Crystal & Space group & System & Theory & Result \\
\hline
hexagonal ordered ScTe0.5Se0.5(11-20) slab & P-6m2, No. 187 & 5.8 Å film & r2SCAN+SOC & density of states within about 0.2 eV of the Fermi energy 0.682 states/eV per atom \\
hexagonal SnAsSe3 & P6_3mc, No. 186 & 2D sheet, 1 layer & DFT-LDA & density of states within about 0.2 eV of the Fermi energy 0.518 states/eV per atom \\
monoclinic NbWGe2Si2(100) slab & C2/m, No. 12 & 16.3 Å film & GGA-PBEsol & density of states within about 0.2 eV of the Fermi energy 0.468 states/eV per atom \\
tetragonal Ba2AgO4(001) slab & I4/mmm, No. 139 & 19.3 Å film & optB86b-vdW & density of states within about 0.2 eV of the Fermi energy 0.319 states/eV per atom \\
Nb8Au & I4/mmm & - & r²SCAN & density of states within about 0.2 eV of the Fermi energy 0.839 states/eV per atom \\
rhombohedral BaZnAl2(11-20) slab & R-3m, No. 166 & 6.5 Å film & AM05 & density of states within about 0.2 eV of the Fermi energy 0.563 states/eV per atom \\
Cr4Al & - & (110)-oriented slab, about 9 Å thick ({310} on the underlying cubic axes), with Mo for the outermost Cr & GGA-PBEsol & density of states within about 0.2 eV of the Fermi energy 0.808 states/eV per atom \\
β-Nb2C & P-31m & (10-10) surface, 15.6 Å film & r2SCAN+SOC & density of states within about 0.2 eV of the Fermi energy 0.482 states/eV per atom \\
hexagonal Mn(0001) slab & P6_3/mmc, No. 194 & 15.9 Å film & HSE & density of states within about 0.2 eV of the Fermi energy 0.605 states/eV per atom \\
PtAu3 & - & (11-20)-oriented slab, about 7 Å thick ({110} on the underlying cubic axes), with Ni for the outermost Au & r²SCAN & density of states within about 0.2 eV of the Fermi energy 0.619 states/eV per atom; degree of spin polarisation around EF -40.17 %; largest local magnetic moment (spin contribution) 1.010 μ_B \\
BaPdZnAl & R3m & (11-20) surface, 4.4 Å film & DFT-LDA & density of states within about 0.2 eV of the Fermi energy 0.753 states/eV per atom \\
cubic AuCuSi & F-43m, No. 216 & - & GGA-PBEsol & density of states within about 0.2 eV of the Fermi energy 0.359 states/eV per atom; mean magnitude of the group velocity on the Fermi surface 11.17 10⁵ m/s; modulus of rigidity (Hill average) 31.40 GPa; Young's modulus E in the Hill approximation 87.61 GPa; C11 170.4 GPa; C12 123.0 GPa \\
LaNb2Al4 & I4/mmm & (100) surface, 3.5 Å film & r²SCAN & density of states within about 0.2 eV of the Fermi energy 1.195 states/eV per atom \\
monoclinic Pt8PdCu2(001) slab & C2/m, No. 12 & 11.8 Å film & HISS & density of states within about 0.2 eV of the Fermi energy 0.575 states/eV per atom \\
rhombohedral LaScSe2 & R-3m, No. 166 & - & mTASK & density of states within about 0.2 eV of the Fermi energy 0.500 states/eV per atom; mean magnitude of the group velocity on the Fermi surface 6.078 10⁵ m/s \\
triclinic SbP & P-1, No. 2 & 2D sheet, 2 layers & HSE06+D3(BJ) & density of states within about 0.2 eV of the Fermi energy 0.112 states/eV per atom \\
Fe2Pd3Ni & C2/m & (100) surface, 15.8 Å film & GGA-PBEsol & density of states within about 0.2 eV of the Fermi energy 0.842 states/eV per atom; degree of spin polarisation around EF -64.38 %; largest local magnetic moment (spin contribution) 3.264 μ_B \\
HfCoNiIn & F-43m & (110) surface, 8.7 Å film & GGA-PBEsol & density of states within about 0.2 eV of the Fermi energy 0.819 states/eV per atom; largest local magnetic moment (spin contribution) 0.000 μ_B \\
trigonal NbW2(10-10) slab & P-3m1, No. 164 & 15.6 Å film & WC & density of states within about 0.2 eV of the Fermi energy 0.693 states/eV per atom \\
orthorhombic IrRh2In3(010) slab & Cmmm, No. 65 & 13.1 Å film & GGA-PBEsol & density of states within about 0.2 eV of the Fermi energy 0.530 states/eV per atom \\
cubic TiW2Mn & F-43m, No. 216 & - & BLYP & density of states within about 0.2 eV of the Fermi energy 0.641 states/eV per atom; mean magnitude of the group velocity on the Fermi surface 4.596 10⁵ m/s \\
MnCoTe2 & P-4m2 & sheet, 1 layer & HSE & density of states within about 0.2 eV of the Fermi energy 0.172 states/eV per atom; largest local magnetic moment (spin contribution) 4.134 μ_B \\
Mg6Y2Zr & P6/mmm & (10-10) surface, 7.7 Å film & HSE & density of states within about 0.2 eV of the Fermi energy 0.940 states/eV per atom \\
monoclinic TaNi4Ga & C2/m, No. 12 & - & HSEsol & density of states within about 0.2 eV of the Fermi energy 0.314 states/eV per atom \\
rhombohedral VGaO2(11-20) slab & R-3m, No. 166 & 8.3 Å film & rMS-RPBEl & density of states within about 0.2 eV of the Fermi energy 0.314 states/eV per atom \\
monoclinic Rh3Cu7(110) slab & C2/m, No. 12 & 3.5 Å film & HISS & density of states within about 0.2 eV of the Fermi energy 0.310 states/eV per atom \\
trigonal TaVN(11-20) slab & P3m1, No. 156 & 4.5 Å film & GGA-PBEsol & density of states within about 0.2 eV of the Fermi energy 0.829 states/eV per atom \\
trigonal NiCuSb2(11-20) slab & P-3m1, No. 164 & 14.2 Å film & r²SCAN & density of states within about 0.2 eV of the Fermi energy 0.414 states/eV per atom \\
tetragonal Y2Zn2Al(100) slab & P4/mbm, No. 127 & 6.9 Å film & WC & density of states within about 0.2 eV of the Fermi energy 0.948 states/eV per atom \\
tetragonal Rh5Cu(101) slab & P4/mmm, No. 123 & 10.4 Å film & WC & density of states within about 0.2 eV of the Fermi energy 1.478 states/eV per atom \\
MoAs2 & Cmc21 & (010) surface, 11.7 Å film & r²SCAN & density of states within about 0.2 eV of the Fermi energy 0.277 states/eV per atom \\
tetragonal LaSc2Al2(100) slab & P4/mbm, No. 127 & 12.8 Å film & r²SCAN & density of states within about 0.2 eV of the Fermi energy 1.017 states/eV per atom \\